Computed values

When the reaction AlH2* + F* + SiH4(g) → AlH3* + SiH3F(g) at a top Al atom (originally bonded to 3 O and 3 F) on fluorinated α-Al2O3(0001), θ(F) = 15.3 nm⁻² (simulation cell with a 1.37 nm² cross-section parallel to the surface) is calculated with RPBE//r²SCAN+rVV10 (remark: not checked against measurements), the ligand uptake energy (negative = exothermic) is 0.74 eV.

When the reaction Sc* + F* + HNMe2(g) → Sc(NMe2)* + HF(g) at a top Sc atom (originally bonded to 5 F) on ScF3(100) at its fivefold site (1.62 nm² cell) is calculated with RPBE//r²SCAN+rVV10 (remark: not checked against measurements; a state may be metastable), the ligand uptake energy (negative = exothermic) is 1.74 eV.

When the reaction Al* + F* + HI(g) → AlI* + HF(g) at a top Al atom (originally bonded to 4 F and 2 O) on amorphous form of AlOF (with surface reconstruction, 1.39 nm² surface cell) is calculated with HSE06-D3(BJ)//r²SCAN+rVV10 (remark: not checked against measurements; one site of one small amorphous model), the ligand uptake energy (negative = exothermic) is 0.04 eV.

We ran r²SCAN+rVV10 on the reaction Al(C2H5)* + F* + C2H6(g) → Al(C2H5)2* + HF(g) at a top Al atom (originally bonded to 5 F) on α-AlF3(01-12) at its fivefold site (1.92 nm² cell) (remark: not checked against measurements; a state may be metastable) and found that its ligand uptake energy (negative = exothermic) is 4.11 eV.

We ran rev-vdW-DF2//r²SCAN+rVV10 on the reaction Hf(hfac)* + Hhfac(g) → Hf(hfac)2* + H* (on O) at a top Hf atom (originally bonded to 5 O) on bare a-HfO2 slab (simulation cell with a 1.19 nm² cross-section parallel to the surface) (remark: not checked against measurements; a state may be metastable; crowded by its periodic images; one patch of a glass that a learned potential made) and found that its ligand uptake energy (negative = exothermic) is -0.92 eV.

When the reaction Zn* + CH3CN(g) → Zn(CH3CN)* at a top Zn atom (originally bonded to 4 F and 1 O) on F-terminated wurtzite ZnO(10-10) with 11.9 F/nm² (simulation cell with a 1.34 nm² cross-section parallel to the surface) is calculated with RPBE//r²SCAN+rVV10 (remark: not checked against measurements; the surface is metastable, as it has a lower form), the ligand uptake energy (negative = exothermic) is -0.07 eV.

We ran HSE06-D3(BJ)//r²SCAN+rVV10 on the reaction Co* + DME(g) → Co(DME)* (DME = 1,2-dimethoxyethane) at a top Co atom (originally bonded to 5 Cl) on CoCl2(10-14) (simulation cell with a 1.49 nm² cross-section parallel to the surface) (remark: not checked against measurements) and found that its ligand uptake energy (negative = exothermic) is -0.95 eV.

When the reaction Co(tfac)* + Htfac(g) → Co(tfac)2* + 0.5 H2(g) (tfac = trifluoroacetylacetonate) at the added Co atom (originally bonded to 3 Co) on Co(0001) with an adatom (1.31 nm² cell) is calculated with r²SCAN+rVV10 (remark: not checked against measurements; crowded by its periodic images), the ligand uptake energy (negative = exothermic) is -2.42 eV.

We ran ωB97M-V//r²SCAN+rVV10 on the reaction Hf* + F* + SiBr4(g) → HfBr* + SiFBr3(g) at a top Hf atom (originally bonded to 6 F) on HfF4(100) (simulation cell with a 1.52 nm² cross-section parallel to the surface) (remark: not checked against measurements) and found that its ligand uptake energy (negative = exothermic) is -0.30 eV.

When the reaction Zn(NMe2)* + F* + HNMe2(g) → Zn(NMe2)2* + HF(g) at a top Zn atom (originally bonded to 5 F) on ZnF2(110) (1.65 nm² cell) is calculated with r²SCAN+rVV10 (remark: not checked against measurements; a state may be metastable), the ligand uptake energy (negative = exothermic) is 1.03 eV.

We ran r²SCAN+rVV10 on the reaction Zr(CH3)2* + F* + Al(CH3)3(g) → Zr(CH3)3* + AlF(CH3)2(g) at the added Zr atom (originally bonded to 6 F) on β-ZrF4(100) carrying one extra ZrF4 formula unit (simulation cell with a 1.54 nm² cross-section parallel to the surface) (remark: not checked against measurements) and found that its ligand uptake energy (negative = exothermic) is 0.73 eV.

We ran rev-vdW-DF2//r²SCAN+rVV10 on the reaction ZrH3* + F* + SiH4(g) → ZrH4* + SiH3F(g) at a top Zr atom (originally bonded to already come out onto the surface, 6.4 Å from its site, and has 6 F) on surface-fluorinated monoclinic ZrO2(-111) (F coverage: 18.0 atoms/nm²) (with surface reconstruction, 1.33 nm² surface cell) (remark: not checked against measurements; includes a rearrangement of the surface; the surface has many rebuilt forms, and lower ones may exist; the surface is metastable, as it has a lower form) and found that its ligand uptake energy (negative = exothermic) is 0.99 eV.